DFT results

Compound & Symmetry & System & Method & Remark & Result & experiment \\
\hline
L10 CuPd & P4/mmm & - & PET-OMAD-S (machine-learned potential) & doubtful: the cell and its end members may not have kept one structure & mixing energy relative to Pd and Cu in the Fm-3m structure -105.9 meV atom⁻¹ & - \\
indium phosphide & - & uniaxial strain ε = +1.5% along [001] & PBEsol & - & crystallographic density D$_x$ 4.758 g/cm^3; nearest-neighbor distance averaged over all atoms 2.547 Å; shortest center-to-vertex distance in the In coordination polyhedron 2.547 Å; maximum first-shell In–neighbour separation r$_{max}$ 2.547 Å; average strain perpendicular to the loading direction -0.531 % & unstrained InP (cubic -43m, F-43m): density 4787 kg/m³ \\